First-principles data

With GFN1-xTB (tight binding), we obtain for As₂BIn₇P₆ (Pm, no. 6) (remark: without LO-TO splitting) a highest phonon wavenumber at q = 0 (without LO–TO splitting) of 564 cm-1.